Calculated properties

| compound | system | method | remark | out-of-plane electric field Ez inside the film (negative if antiparallel to P) [MV/cm] |
|---|---|---|---|---|
| shorted capacitor of polar (Pca21) Hf0.5Zr0.5O2 (001) on Ti-ended TiN(111) and under RuAl(110) | 8 cation planes thick, ordered alloy, rock-salt TiN and CsCl-type RuAl strained to fit the film, abrupt single-domain model, polarization counted from cubic fluorite, polarized toward the top interface | RPBE on r²SCAN+rVV10 geometries | not checked against measurements | 4.5 |
| ferroelectric orthorhombic (Pca2_1) Hf₀.₅Zr₀.₅O₂(001) sandwiched between RuAl(110) electrodes under short-circuit conditions | 8 cation planes thick, ordered alloy, CsCl-type RuAl strained to fit the film, abrupt single-domain model, polarization counted from cubic fluorite, with 1/2 O removed and 1/2 F added for each outermost cation at its top interface, polarized toward the top interface | LDA on r²SCAN+rVV10 geometries | not checked against measurements | 3.0 |
| shorted capacitor of polar (Pca21) ZrO2 (001) on Ti-ended TiN(111) and under Mo(110) | 8 cation planes thick, rock-salt TiN and bcc Mo strained to fit the film, abrupt single-domain model, polarization counted from cubic fluorite, polarized toward the top interface | RPBE on r²SCAN+rVV10 geometries | not checked against measurements | 3.3 |
| a shorted capacitor of polar (Pca21) ZrO2 (001) between VO2-ended SrVO3(001) electrodes | 8 cation planes thick, cubic perovskite SrVO3 strained to fit the film, abrupt single-domain model, polarization counted from cubic fluorite | LDA on r²SCAN+rVV10 geometries | not checked against measurements; the electrode is strained by up to 6.3%; an electrode reconstructed; sensitive to spin | 7.8 |
| metal-ferroelectric-metal stack of (111)-oriented Pca2_1 Hf₀.₅Zr₀.₅O₂ and Ir(111) electrodes at zero bias | 6 cation planes thick, ordered alloy, fcc Ir strained to fit the film, abrupt single-domain model, polarization counted from cubic fluorite, with 1/2 F added for each outermost cation at its top interface, polarized toward the top interface | LDA on r²SCAN+rVV10 geometries | not checked against measurements | 1.6 |
| short-circuited Mo(110)/wurtzite Al₀.₆₇Sc₀.₃₃N(0001)/Mo(110) capacitor | 8 cation planes thick, ordered alloy with zigzag chains of the rarer cation, bcc Mo strained to fit the film, abrupt single-domain model, with Sc in place of all the outermost cations at its top interface, polarized away from the top interface | LDA on r²SCAN+rVV10 geometries | not checked against measurements; carriers spilled into the film in r2SCAN+rVV10, so barriers and fields reflect a pinned band edge, not the interface | 10.0 |
| TiN/o-Hf₀.₅Zr₀.₅O₂/TiN stack in short circuit ((001)-oriented Pca2_1 film, Ti-terminated (111) electrodes) | 8 cation planes thick, ordered alloy, rock-salt TiN strained to fit the film, abrupt single-domain model, polarization counted from cubic fluorite, with 1/2 O removed and 1/2 N added for each outermost cation at its top interface, polarized toward the top interface | LDA on r²SCAN+rVV10 geometries | not checked against measurements; the film became distorted at an interface | -2.4 |
| tetragonal P4mm PbTiO₃(001) ferroelectric capacitor with Au(001) electrodes under short-circuit boundary conditions | 16-cation-layer film, bottom/top termination TiO₂/PbO, fcc-Au strained to the film lattice, abrupt monodomain model, upward polarization obtained by spontaneous switching of the downward state | r²SCAN+rVV10 | not checked against measurements; the electrode is strained by up to 5.7% | -2.4 |